According to vdW-DF, the rhombohedral Al₂NP (112̄0) surface in No. 160 (5.2 Å thick) (remark: doubtful: it includes the strain energy of another functional's geometry) has a surface energy of 0.88 J/m2.
According to PBEsol, the (001) surface of rock-salt InN in Fm-3m (11.6 Å film) (remark: doubtful) has a work function of 4.29 eV.
According to WC, the rhombohedral Mo₂N (101̄1) surface in No. 166 (9.8 Å thick) (remark: doubtful: it includes the strain energy of another functional's geometry) has a surface energy of 2.72 J/m2.
According to MACE-MPA-0 (machine-learned potential), the (111) surface of NiAs2 in Fm-3m (16.7 Å film) has a surface energy of 0.34 J/m2.
According to PBE, a neutral Mg vacancy in Mg2HgZnO4 in Amm2 (32-atom cell, from the pure elements) has a formation energy of 7.37 eV.
According to PET-MAD-S 1.6 (machine-learned potential), trigonal Al₂GaSb₃ in No. 156 has a volume of 29.3 Å³/atom.
At the PET-OMat-S (machine-learned potential) level, cubic ordered Al₀.₂₅In₀.₇₅N in No. 215 shows a volume of 14.5 Å³/atom.
According to r²SCAN+D3(BJ), a neutral Cd vacancy in hexagonal CdAg₃ in No. 194 (supercell of 24 atoms, under silver-rich conditions) (remark: doubtful: it includes the strain energy of another functional's geometry) has a formation energy of 1.05 eV.